DFT results

- SrCuRhSb2 (P4/nmm), (100) surface plane, d_slab = 9.1 Å: v2-sregTM electronic density of states near the Fermi level (within about 0.2 eV) 0.486 states/eV per atom
- Nb2WTiO8 (Cmmm), (010) surface, 10.3 Å film: r²SCAN+rVV10 calculated E_gap 0.00 eV
- zinc tungstate (P21/c), (010) surface plane, d_slab = 9.3 Å: DFT (PBEsol) calculated lowest direct band-gap energy E_dir 2.872 eV
- V4Ni2P3, (010)-oriented slab, thickness ≈ 10 Å, indexed as {10-10} in the underlying hexagonal cell, Ta substituted for the outermost V: HSEsol work function 4.00 eV
- ordered GaP0.4Sb0.6 (Imm2), (010) surface plane, d_slab = 10.3 Å: DFT (PBEsol) ionization potential (IP) 4.70 eV
- ordered TaSnS3.5Se0.5 (P3m1), point defect P_S (site 1 of 7), site fraction 1/28: r²SCAN+D3(BJ) electronic density of states near the Fermi level (within about 0.4 eV) 0.325 states/eV per atom
- MgIn9Ga2 (P4/mmm), neutral point defect V_In (site 3 of 4), 24 atoms per supercell, pure elements as reference: HSE06 hybrid DFT (remark: doubtful: it includes the strain energy of another functional's geometry) E_form 0.48 eV
- CoPt2Cu, (110)-oriented slab, about 8 Å thick, with aluminum in place of the outermost cobalt: DFT-LDA calculated E_gap 0.00 eV
- zircon-type hafnium orthosilicate, vanadium-for-Hf substitution, 25% V doping: DFT (PBEsol) net spin magnetization integrated over the cell 1 Bohr magnetons, largest local spin magnetic moment μ_spin 0.915 Bohr magnetons
- V8Pt (I4/mmm): MEAM (force field) arithmetic mean of the Voigt and Reuss shear moduli 60.45 GPa, Hill-averaged Young's modulus 161.8 GPa, elastic constant C11 236.8 GPa, elastic constant C12 128.0 GPa, elastic constant C13 131.2 GPa, elastic constant C33 247.4 GPa
- La3Pd2Au3 (Cmcm), (110) surface plane, d_slab = 7.7 Å: HISS electronic density of states near the Fermi level (within about 0.2 eV) 0.503 states/eV per atom
- NaBaHgBi (F-43m), neutral Hg vacancy, 32-atom cell: optB88-vdW calculated width of the largest electronic gap close to E_F 0.691 eV, calculated energy separation between the highest filled and lowest empty states 0.691 eV
- HfVGa (Imma), point defect Ti_V, site fraction 1/12: DFT (PBEsol) (remark: doubtful: it relaxed to a cell whose proportions differ from the given one's by over 8%) energy of substitution -0.04 eV
- MnFeB8 (P2/m): DFT (PBEsol) total magnetic moment per atom 0.05 Bohr magnetons per atom
- Ag4Cu, (0001)-oriented slab, approximately 11 Å thick, {111} in cubic notation: DFT (PBEsol) work function 4.68 eV
- ordered Hf0.5Zr0.5Sb0.5As0.5 (P-6m2): HSE06 hybrid DFT electronic density of states near the Fermi level (within about 0.2 eV) 0.214 states/eV per atom
- Sc3C2 (P-3m1): r²SCAN+D3(BJ) electronic density of states near the Fermi level (within about 0.4 eV) 0.372 states/eV per atom
- Ta2Sn4Pt2PSe15 (P3m1), far pair: r²SCAN+rVV10 (remark: doubtful: the reference from which the result counts may be unsound) pair association energy (negative favors association) 0.319 eV
- Rb2AgPS4 (P-1), neutral Rb vacancy (7-fold site), 32-atom cell, from the pure elements: PBEsol+D3(BJ) (remark: doubtful: it includes the strain energy of another functional's geometry) E_form 3.74 eV
- Pd3Se (Cmcm), (100) surface plane, d_slab = 3.8 Å: HSE06 hybrid DFT electronic density of states near the Fermi level (within about 0.2 eV) 0.369 states/eV per atom
- ordered GaTe0.375Se0.625 (Pm), point defect Br_Te (site 1 of 3), site fraction 1/6: DFT-LDA (remark: doubtful) calculated width of the largest electronic gap close to E_F 0.265 eV
- AgAlSiSe4 (I-4): DFT (PBEsol) elastic constant C33 56.06 GPa, elastic constant C44 29.72 GPa, highest Gamma-point phonon wavenumber of the calculated cell 414.8 cm⁻¹, Poisson's ratio from the Hill-averaged bulk and shear moduli 0.270, polycrystalline longitudinal elastic wave velocity v_l 3.718 km/s, polycrystalline shear wave velocity 2.087 km/s
- IrNiO4, (010)-oriented slab, ~12 Å thick ({110} of the parent tetragonal lattice), outermost O replaced by S: HSE06 hybrid DFT electronic density of states near the Fermi level (within about 0.2 eV) 0.149 states/eV per atom, spin polarization near the Fermi level 58.75 %, largest local spin magnetic moment μ_spin 1.407 Bohr magnetons
- ScPtNiGa (P-6m2), (11-20) surface plane, d_slab = 8.3 Å: r2SCAN meta-GGA surface energy σ 1.64 J/m2
- GdFe2 (Fd-3m), neutral C interstitial, 24-atom cell, Fe-rich: MS-PBEl (remark: doubtful: it includes the strain energy of another functional's geometry) E_form 0.26 eV
- ZnN6 (C2), Ge substituting for N (site 6 of 8), 1 in 48: BLYP calculated energy separation between the highest filled and lowest empty states 0.764 eV
- Ca4AgPd3Zn2 (C2): HSE06 hybrid DFT formation energy per atom -0.64 eV atom⁻¹
- MoPtNi2 (I4/mmm), (100) surface plane, d_slab = 5.6 Å: r2SCAN meta-GGA surface energy σ 2.63 J/m2
- MgPd2Ga (P4/mmm): HISS electronic density of states near the Fermi level (within about 0.4 eV) 0.278 states/eV per atom
- Pd4MgAl3 (Im-3m): DFT (PBEsol) volume 14.4 A^3/atom
- Au2Cu3 (R-3m): HSE06 hybrid DFT calculated E_gap 0.00 eV
- CdSnAt4 (P21/m): HSE06 hybrid DFT (remark: doubtful: it includes the strain energy of another functional's geometry) ΔE_mix vs. R-3m CdAt2 and R-3m SnAt2 9.507 meV/atom